First-principles data

r2SCAN+D3(BJ) run on Cl₂Hg (P3̄m1) finished: energy of formation = -0.77 eV per atom [observed: Cl2Hg (orthorhombic, Pnma): formation enthalpy = -224.3 kJ/mol]
HSE06+D3 run on F₄Xe (I4/m), +1.5% [001]/[110] shear strain finished: mean distance to the nearest neighbour = 1.949 Å, shortest distance from F to its first shell of neighbours = 1.949 Å, longest distance from F to its first shell of neighbours = 1.949 Å
MS2 run on Nb4HgC2As (P-6m2) finished: density of states within about 0.2 eV of the Fermi level = 0.330 states/eV per atom
PET-OMat-S (machine-learned potential) run on Hg₃Ni₆TaV₂ (Cmmm) finished: shear modulus (Hill average) = 45.07 GPa, Young's modulus (Hill average) = 122.4 GPa, Poisson's ratio (Hill average) = 0.358, longitudinal speed of sound in a polycrystal = 4.149 km/s, transverse speed of sound in a polycrystal = 1.950 km/s, elastic Debye temperature = 268.3 K
PET-MAD-S 1.6 (machine-learned potential) run on Ge₂W (I4/mmm), (001) biaxial strain, ε = +2.4% finished: energy relative to the unstrained cell = 20.02 meV/atom, mean in-plane stress, positive in tension = 8.450 GPa
GW (G0W0@HSE06) run on Al₄Se₅Te (C2) finished: calculated band gap = 2.14 eV
SOGGA run on Pb₄S₅Sn (R3̄m) finished: energy of formation = -0.51 eV per atom
MACE-MPA-0 (machine-learned potential) run on IrNi₃V₄ (R3̄m) finished: volume = 12.9 Å³ per atom
WC+SOC run on Mg₆PtRh₂ (P3̄m1), (0001)-plane biaxial strain: +2%, cell clamped out of plane finished: density of states within about 0.2 eV of the Fermi level = 0.313 states/eV per atom
r²SCAN run on BaCu2AlS4 (I-42m) finished: energy of formation = -1.13 eV per atom
PBEsol+SOC run on CaHMnP (P6₃mc), keeping the CaZnPH lattice finished: density of states within about 0.2 eV of the Fermi level = 0.568 states/eV per atom, largest spin moment on one atom = 3.529 μB, largest orbital moment on one atom, in size = 0.024 μB
HSE06 run on Pb₂Te₃Zn (Immm) finished: calculated band gap = 0.00 eV
r²SCAN run on Na₂O₅Sn₂ (C2/m) finished: volume = 16.1 Å³ per atom
PBEsol run on Y2Sc2O (P4/mmm) finished: elastic constant C33 = 152.8 GPa, elastic constant C44 = 61.83 GPa, Poisson's ratio (Hill average) = 0.241, longitudinal speed of sound in a polycrystal = 5.549 km/s, transverse speed of sound in a polycrystal = 3.241 km/s, elastic Debye temperature = 388.2 K
PBEsol run on CoSiZr (P6₃mc) finished: energy of formation = -0.82 eV per atom
DD-PBE0 run on POBr3 (Pmn21) finished: calculated smallest direct gap = 6.755 eV